Calculated properties

With r2SCAN+rVV10, we obtain for RbSH (rubidium bisulfide) (space group R3m, rhombohedral) a mean Bader basin volume (Rb) of 29.2 Å³, a mean Bader basin volume (H) of 8.0 Å³ and a mean Bader basin volume (S) of 39.1 Å³.
Calculations on PbAuF4 (space group P-1) with r2SCAN+rVV10 yield a mean Bader basin volume (Pb) of 20.5 Å³, a mean Bader basin volume (Au) of 18.9 Å³ and a mean Bader basin volume (F) of 13.9 Å³.
With r2SCAN+U, we obtain for Fe2B2O5 (iron(II) pyroborate) (space group P1, triclinic) a mean Bader basin volume (Fe) of 10.6 Å³, a mean Bader basin volume (B) of 1.5 Å³ and a mean Bader basin volume (O) of 14.1 Å³.
Calculations on CsCl-type TlI (space group Pm-3m) with r2SCAN+rVV10 yield a mean Bader basin volume (Tl) of 30.9 Å³ and a mean Bader basin volume (I) of 42.4 Å³.
With r²SCAN, we obtain for β-lithium orthophosphate (space group Pmn2_1, orthorhombic) a mean Bader basin volume (Li) of 3.0 Å³, a mean Bader basin volume (P) of 2.8 Å³ and a mean Bader basin volume (O) of 16.2 Å³.
Calculations on SrMnP2O7 (strontium manganese diphosphate) (space group P2_1/c, monoclinic) with r2SCAN+U yield a mean Bader basin volume (Sr) of 17.0 Å³, a mean Bader basin volume (Mn) of 11.1 Å³, a mean Bader basin volume (P) of 2.8 Å³ and a mean Bader basin volume (O) of 15.8 Å³.
With r²SCAN, we obtain for barium lutetium silver sulfide (Ba2LuAg5S6) (space group C2/m, monoclinic) a mean Bader basin volume (Ag) of 19.9 Å³, a mean Bader basin volume (Ba) of 25.9 Å³, a mean Bader basin volume (Lu) of 14.3 Å³ and a mean Bader basin volume (S) of 26.1 Å³.
Calculations on BaSr2Mg2Ga2 intermetallic (space group R-3m, rhombohedral) with r²SCAN yield a mean Bader basin volume (Ba) of 33.2 Å³, a mean Bader basin volume (Sr) of 25.7 Å³, a mean Bader basin volume (Mg) of 16.0 Å³ and a mean Bader basin volume (Ga) of 58.4 Å³.
With r2SCAN+rVV10, we obtain for Rb2Yb2SbAs (space group P4mm, tetragonal) a mean Bader basin volume (Rb) of 33.5 Å³, a mean Bader basin volume (Yb) of 20.7 Å³, a mean Bader basin volume (Sb) of 59.0 Å³ and a mean Bader basin volume (As) of 51.6 Å³.
With r²SCAN, we obtain for Mg2Zn3Al intermetallic (space group R-3m, rhombohedral) a mean Bader basin volume (Mg) of 6.7 Å³, a mean Bader basin volume (Zn) of 22.7 Å³ and a mean Bader basin volume (Al) of 18.5 Å³.
Calculations on thallium copper manganese chloride (TlCuMn2Cl8) (space group P-3, trigonal) with r2SCAN+U+rVV10 yield a mean Bader basin volume (Tl) of 31.0 Å³, a mean Bader basin volume (Cu) of 9.5 Å³, a mean Bader basin volume (Mn) of 13.1 Å³ and a mean Bader basin volume (Cl) of 27.5 Å³.
With r²SCAN, we obtain for EuAlTeO6 (space group P312, trigonal) a mean Bader basin volume (Eu) of 15.6 Å³, a mean Bader basin volume (Al) of 3.2 Å³, a mean Bader basin volume (Te) of 8.3 Å³ and a mean Bader basin volume (O) of 13.9 Å³.
With r²SCAN, we obtain for Sr3Sc2Si3O12 (space group Ia-3d, cubic) a mean Bader basin volume (Sr) of 15.6 Å³, a mean Bader basin volume (Sc) of 8.4 Å³, a mean Bader basin volume (Si) of 2.9 Å³ and a mean Bader basin volume (O) of 14.6 Å³.
With r²SCAN, we obtain for Y3AuAl3 intermetallic (space group C2/m, monoclinic) a mean Bader basin volume (Y) of 17.9 Å³, a mean Bader basin volume (Au) of 34.6 Å³ and a mean Bader basin volume (Al) of 25.3 Å³.
Calculations on barium hafnium copper arsenide (BaHfCuAs3) (space group Cmcm, orthorhombic) with r²SCAN yield a mean Bader basin volume (Ba) of 28.2 Å³, a mean Bader basin volume (Hf) of 14.3 Å³, a mean Bader basin volume (Cu) of 13.6 Å³ and a mean Bader basin volume (As) of 29.4 Å³.
Calculations on Zr7Zn (space group P4/mmm) with r²SCAN yield a mean Bader basin volume (Zr) of 21.8 Å³ and a mean Bader basin volume (Zn) of 23.3 Å³.